hybrid DFT (HSE06) predicts that As3Ga5InP3 (space group P3m1, no. 156) has a calculated electronic band gap of 1.05 eV.
hybrid DFT (HSE06) predicts that CoFeGe2Sc (space group I-4m2, no. 119) (-0.75% (001) biaxial strain) (remark: without LO-TO splitting) has a highest optical phonon frequency at Γ of 368 cm⁻¹.
HSE12s gives AsB2Sb (space group R3m, no. 160) (-3% strain applied along the [1-100] axis) a calculated electronic band gap of 0.71 eV.
hybrid DFT (HSE06) gives FNa3Te (space group Pm-3m, no. 221) (+2.4% strain applied along the [111] axis) a calculated electronic band gap of 3.12 eV.
DD-PBE0 gives ordered Sc0.125Ga0.375Al0.5N (space group P3m1, no. 156) a calculated Eg (direct) of 4.624 eV.
DFT (PBEsol) predicts that Sr4SbBr5 (space group C2/m) has an electron effective mass m* of 0.44 mₑ.
mBEEF gives wurtzite CdTe (space group P63mc) (+3% shear strain between [11-20] and [1-100]) an elastic strain energy of 1.233 meV atom⁻¹ and a σ_shear of 0.372 GPa.
WC gives AlMoNbW (space group P4mm, no. 99) (cell parameters taken from TiNbMoAl) a DOS near EF (about ±0.2 eV) of 0.970 states/eV per atom and a Fermi-surface average of vF of 2.752 10⁵ m/s.
hybrid DFT (HSE06) predicts that NaAgYInI6 (space group R3) (-2% biaxial strain in the (0001) plane) (remark: without LO-TO splitting) has a highest optical phonon frequency at Γ of 162 cm⁻¹.
SCAN predicts that NiAs-type ScTe (space group P63/mmc) (remark: doubtful) has a Fermi-surface average of vF of 3.020 10⁵ m/s.
hybrid DFT (HSE06) gives Mg3Zr2 (space group R-3m, no. 166) (+2% (0001) biaxial strain) a cell volume per atom of 24.3 Å^3/atom.
rMS-RPBEl predicts that Co2PtNi (space group I4/mmm) (-3% biaxial strain in the (100) plane, other dimensions held) has a magnetic moment of 1.18 μ_B/atom.